{"formula": "tetragonal NbS2 (niobium disulfide)", "sg": "#136", "measured": "NbS2 (phase not stated): formation enthalpy -356 kJ/mol (298.15 K)", "xc": "AM05", "remark": "doubtful: it includes the strain energy of another functional's geometry", "E_form [eV atom⁻¹]": -0.86}
{"formula": "orthorhombic YInSc4AlN7", "sg": "#44", "xc": "SCAN", "remark": "doubtful: it includes the strain energy of another functional's geometry", "E_form [eV atom⁻¹]": -1.64}
{"formula": "rhombohedral YAlO3 (yttrium orthoaluminate)", "sg": "#167", "measured": "YAlO3 (perovskite, Pnma): formation enthalpy -1813.4 kJ/mol, or -3.7589 eV/atom (298 K)", "xc": "LDA", "remark": "doubtful: it includes the strain energy of another functional's geometry", "E_form [eV atom⁻¹]": -3.70}
{"formula": "tetragonal Ag2HgSiTe4", "sg": "#121", "xc": "GGA-PBEsol", "remark": "doubtful: it includes the strain energy of another functional's geometry", "E_form [eV atom⁻¹]": -0.03}